According to ωB97X-D3(BJ), gaseous SiCl(CH2CH3)2(CH3) has a molecular dipole moment of 2.25 D. According to rev-vdW-DF2//r2SCAN+rVV10, SiHCl3 adsorbed on amorphous Al2O3 with 7.2 F per nm² (coverage 0.90 per nm², reacted: split into SiHCl2 (on O) and Cl (on Al), 1 Si-Cl bond opened) (remark: not checked against measurements; one small patch, and a learned potential made the glass; the surface is metastable, as it has a lower form; other products may be lower) has a reactive chemisorption energy, gas-phase reference (negative = exothermic) of -1.09 eV. According to r2SCAN, an O atom (bonded to 3 Ga; 2.99 Å from the defect) at an O vacancy with one H 2.2 Å away (charge -1; as H on metal; the missing O was bonded to 1 In, 1 Ga and 2 Zn; the metals nearest to the vacant site are Ga at 1.7 Å, Zn at 1.8 Å, Zn at 2.3 Å, In at 2.4 Å and Zn at 2.9 Å) in InGaZnO<sub>4</sub> (amorphous, quench rate = 3 K/ps) (remark: not checked against measurements; a learned potential made the glass; metals trap two of the electrons, and in HSE06 such forms are almost never as stable as charge +1; without the cell's charged background, about 0.2 eV higher per unit of positive charge; with the core hole its sign may differ) has an initial-state O 1s core-level binding energy shift relative to the O average in the defect-free film of -0.26 eV and an initial-state O 1s core-level shift (CLS) from the same atom's binding energy in the pristine structure of -0.07 eV. According to PBEsol, the band of the antisymmetric N-H stretch of weakly hydrogen-bonded NH2 bonded to Si (5 modes per cell) at the reacting site before the step Ru(dmbd)(CO)3 → Ru(dmbd)(CO)2* + CO (dmbd = 2,3-dimethylbutadiene) on NH<sub>2</sub>/NH-terminated β-Si<sub>3</sub>N<sub>4</sub>(0001) (6.0 NH<sub>2</sub> nm⁻², 6.0 NH nm⁻²) (computational cell 1.5 nm² in area) has a mean length of the bonds involved in the stretch of 1.023 angstrom. At the rev-vdW-DF2 level, the reaction cyclo[CH(SiI3)CHCHCHCH]* → (Cp)* + SiI3* on Ni/Si-terminated NiSi(010) (axes b < a < c) (remark: this method missed its lab check) shows a forward barrier E<sub>a</sub>,fwd, referenced to the adsorbed reactant of 0.98 eV and an E<sub>TS</sub> − E(gas-phase reactant) of -1.57 eV. According to transition-state theory on RPBE//r2SCAN+rVV10, the reaction H(g) + Cl* → HCl(g) (abstraction by a radical) at a surface Si atom on 3C-SiC(001)-2x1, H-covered except at the site (H on an adjacent Si, 1.52 nm² surface cell) (remark: r2SCAN+rVV10 missed its lab check on barriers) has a lg(r/s⁻¹) per free surface site, gas → TS, 1 Torr, 1100 °C of 4.6, a lg(r/s⁻¹) per free surface site, gas → TS, 1 Torr, 1350 °C of 4.8 and a lg(r/s⁻¹) per free surface site, gas → TS, 1 Torr, 1600 °C of 4.9. According to r2SCAN, a free-standing 1.24 nm thick (111) film of TiSi<sub>2</sub> (space group #70) (a<b<c axis convention, 20 atomic layers, both sides ending in Si with the cut 0.28 Å above the next Si layer, ordered layer of adsorbed H (4.4 atoms/nm²) on the top surface, evaluated at 300 K for current along [10-1]) (remark: not checked against measurements) has a G<sub>ball</sub>/W of 5.51 G₀/nm, a ballistic conductance per unit cross-sectional area of 0.344 ×10¹⁵ S/m², a Sharvin conductance per unit area relative to the bulk value of 0.591 and a fraction of bulk conductivity at the same constant scattering time of 0.315. According to r2SCAN + T-matrix and Boltzmann transport, an interstitial Na atom (Na<sub>i</sub>) in C (space group #227) (charge state -1, free-carrier scattering neglected, defect concentration 1 × 10²⁰ cm⁻³) (remark: this method missed its lab check on dopants that give free carriers) has a ⟨τ<sub>ph</sub>-def⁻¹⟩ at 4 THz of 2.2 ns⁻¹, a ⟨τ<sub>ph</sub>-def⁻¹⟩ at 6 THz of 22 ns⁻¹, a ⟨τ<sub>ph</sub>-def⁻¹⟩ at 8 THz of 270 ns⁻¹, a ⟨τ<sub>ph</sub>-def⁻¹⟩ at 12 THz of 220 ns⁻¹, a ⟨τ<sub>ph</sub>-def⁻¹⟩ at 16 THz of 220 ns⁻¹ and a ⟨τ<sub>ph</sub>-def⁻¹⟩ at 24 THz of 210 ns⁻¹. According to r2SCAN+rVV10, an isolated slab with 6 metal-atom layers built from bulk P21/c HfO<sub>2</sub> in the (001) orientation (unpassivated slab, 2×1 in-plane supercell, 1 Ce in place of Hf per 53 Å², dopants in the second cation plane) (remark: not checked against measurements) has an effective coordination number averaged over Ce sites of 6.3, an average Ce–ligand distance in the first coordination shell of 2.244 angstrom, a mean QTAIM charge of Ce of 2.40 e and an average bond vector change in regions remote from the dopants of 0.02 angstrom. At the r2SCAN+rVV10 level, polar orthorhombic (Pca21) ZrO<sub>2</sub> with La on 12.5% of the cation sites and compensating vacancies on 3.12% of the O sites (film constrained in plane to the (001) net of the polar phase, biaxially strained by -2%, own lowest-energy orientation, alloy modeled by one Zr<sub>28</sub>La<sub>4</sub>O<sub>62</sub> SQS) (remark: the best-oriented polar phase is strongly distorted) shows a V/N<sub>cation</sub> of 34.70 Å³ and a mean in-plane stress (tensile positive) of -5.1 GPa. At the HSE06 on r2SCAN geometries level, an H atom (of a hydroxyl; nearest O at 0.972 and 2.14 Å; its O has In at 2.12 Å (which has 6 O), In at 2.12 Å (5 O), In at 2.64 Å (6 O); H at 1.87 Å) at two interstitial H from a split H2 (charge 0; as one H on metal and a hydroxyl; the metals nearest to either H are In at 1.8 Å, Ga at 2.3 Å, In at 2.7 Å, In at 2.7 Å and In at 2.8 Å) in amorphous oxide of In and Ga in the atomic ratio 1:1 (remark: such values missed their lab check, which had only other elements; a learned potential made the glass) shows a quadrupolar coupling C_Q(²H) of 0.277 MHz and an asymmetry parameter of the nuclear quadrupole interaction of 0.07. According to harmonic transition-state theory on r2SCAN+rVV10//rev-vdW-DF2, the decomposition of SiH<sub>2</sub>I<sub>2</sub>* to SiHI<sub>2</sub>* + H* over silicon-terminated tetragonal MoSi<sub>2</sub>(112) with preadsorbed fluorine (14.5 atoms/nm²) (slab area 1.24 × 10⁻¹⁴ cm² per cell) (remark: the same calculation in rev-vdW-DF2 missed its lab check on clean surfaces' barriers; the surface itself rearranges; an adsorbed state may be short-lived; the layer has a lower arrangement that the search missed; the layer rearranges into a higher form than its reference, and a lower one may exist; may include a further rebuilding of the surface) has a log10(k<sub>1</sub>/s⁻¹), forward step, T = 200 °C of 0.1, a log10(k<sub>1</sub>/s⁻¹), forward step, T = 300 °C of 2.2 and a log10(k<sub>1</sub>/s⁻¹), forward step, T = 400 °C of 3.8. According to r2SCAN, a Re atom occupying a Sc lattice site (Re<sub>Sc</sub>) in ScAl (space group #221) (chemical-potential range limited by precipitation of the pure elements or by vacancies forming spontaneously, without other compounds as competing phases) (remark: not checked against measurements) has a heat of solution of bulk rhenium at the Sc-rich limit of 1.77 eV and a heat of solution of bulk rhenium at the Al-rich limit of 0.79 eV. According to r2SCAN+rVV10, a single Ga adatom on monolayer MoTe2 has a shortest adatom–Te bond length at the global-minimum site of 2.90 angstrom, an adsorption height at the most stable site, measured from the clean surface's topmost atom of 2.00 angstrom, a Bader charge at the most stable site of 0.46 e and an abs(m<sub>s</sub>) of the adatom from Hirshfeld partitioning, lowest-energy adsorption site of 0.01 Bohr magnetons. According to r2SCAN+rVV10, the band of the Si-O stretch of OH bonded to Si (one mode per cell) at the reacting site after the step Hf-O-H* + Hf(NMe2)4 → Hf-O-Hf(NMe2)3* + HNMe2 (earlier: HfCl4 binds at O-H and loses Cl as HCl, then H2O replaces the grafted group's Cl with OH, releasing HCl (three times)) on α-cristobalite SiO2(101) with 4.9 single silanols per nm² (1.6 nm² cell) (remark: such values missed their lab check in r2SCAN+rVV10; the product may have lower forms) has an ω<sub>harm</sub> of 995 cm^-1 and a harmonic vibrational frequency upon H-to-D isotopic substitution of 988 cm^-1. According to r2SCAN on r2SCAN+rVV10 geometries, a surface Ta atom (bonded to 9 Ta, and to N of the adsorbate; 0.1 Å above the adsorbate-free surface's top heavy atom) beside reacted NO (split into N (on Ta) and O (on Ta)) on clean Ta(110) (surface concentration Γ = 0.81 nm⁻²) (remark: other products may be lower) has a net Bader charge of the tantalum atom in the ground state of 0.34 e and a Ta Bader charge (core-hole state, incl. hole charge) of -0.31 e. At the ωB97M-V/SMD//B3LYP-D4 level, NH<sub>3</sub>-promoted Si–N hydrolysis of the silicon nitride model cluster SiH(OH)<sub>2</sub>-NHSiH<sub>3</sub> in water (associative attack at 1 molar etchant, with 3 more water molecules included explicitly) (remark: this method missed its lab check; in ωB97M-V/SMD it lies below a neighboring minimum, so is no barrier from that side) shows a TS3 free energy vs. free reactants (Si-N bond rupture, 25 °C) of 22.0 kJ mol⁻¹. At the G0W0@ωB97X-D3(BJ)//ωB97X-D3(BJ) level, gaseous SiMe3(dmae) (name: (2-dimethylaminoethoxy)trimethylsilane) shows an electron binding energy of occupied level 1, numbered downward from the highest with degenerate levels taken together of 8.7 eV, an electron binding energy of occupied level 2, numbered downward from the highest with degenerate levels taken together of 9.9 eV, an electron binding energy of occupied level 3, numbered downward from the highest with degenerate levels taken together of 10.4 eV, an electron binding energy of occupied level 4, numbered downward from the highest with degenerate levels taken together of 11.3 eV, an electron binding energy of occupied level 5, numbered downward from the highest with degenerate levels taken together of 12.7 eV and an electron binding energy of occupied level 6, numbered downward from the highest with degenerate levels taken together of 13.0 eV. At the r2SCAN level, an O atom (bonded to 1 In and 3 Zn; 3.58 Å from the defect) at an O vacancy holding two H (charge 0; as two H on metals; the missing O was bonded to 3 In and 1 Zn; nearest metals In at 1.7 Å, Zn at 2.3 Å, In at 2.4 Å, In at 2.7 Å and In at 3.6 Å) in amorphous In-Zn oxide (In:Zn = 1:3) (remark: such values missed their lab check; a learned potential made the glass) shows a ¹⁷O quadrupolar coupling constant C_Q of 4.01 MHz and an asymmetry parameter of the nuclear quadrupole interaction of 0.57. According to r2SCAN+rVV10, the reaction AsH3(g) → AsH2* + H* (dissociative adsorption; AsH2 goes to the Ga atom and H to the N atom) at two bonded surface atoms (bare Ga and bare N) on clean GaN(11-20) (1.14 nm² cell) (remark: not checked against measurements) has an adsorption energy prior to reaction (negative values indicate binding) of -0.87 eV and a reaction energy relative to the separated reactants of -1.81 eV. At the r2SCAN+rVV10 level, the ligand transfer F* + BF2Cl → Cl* + BF3, which hands Cl to a top Hf atom (originally bonded to 6 F) on (100) surface of HfF<sub>4</sub> (periodic surface cell, 1.52 nm² in area) (remark: not checked against measurements) shows a pre-reaction adsorption energy, negative for a bound state of -0.89 eV, a net reaction energy including product desorption, relative to the separated reactants of -0.40 eV, an energy of the adsorbed product state with respect to the separated reactants of -0.77 eV and a reaction energy of the product desorption step of 0.36 eV. At the DD-RSH-CAM level, Nb on Ga's site in Ga3AlP4 (space group P-43m) (an ordered alloy) shows a nearest-neighbour Nb–P distance, charge state +2 of 2.39 angstrom, an off-center distance of the Nb dopant, charge state +2 of 0.03 angstrom, a nearest-neighbour Nb–P distance, charge state +1 of 2.42 angstrom, an off-center distance of the Nb dopant, charge state +1 of 0.02 angstrom, a nearest-neighbour Nb–P distance, charge state 0 of 2.43 angstrom and an off-center distance of the Nb dopant, charge state 0 of 0.01 angstrom. According to RPBE, Nb_1 on W(100) (remark: the same calculation in r2SCAN+rVV10 missed its lab check on barriers) has a lowest hopping diffusion barrier of 1.580 eV, an activation energy for adatom hopping in the second easiest direction of 2.071 eV and a barrier for replacement of a surface-layer atom by the adatom (exchange process) of 2.052 eV. At the LAK on r2SCAN geometries level, an In atom (bonded to 6 O; 2.36 Å from the defect) at interstitial H (charge -1; as a hydroxyl; nearest metals In at 2.3 Å, In at 2.4 Å, In at 2.7 Å, In at 2.9 Å and In at 2.9 Å) in amorphous In-Ga oxide (In:Ga = 3:1) (remark: such values missed their lab check, which had only other elements; a learned potential made the glass; metals trap two of the electrons, and in HSE06 such forms are almost never as stable as charge +1; the sign means little, as η is near 1) shows a ¹¹⁵In quadrupolar coupling constant C_Q of -139 MHz.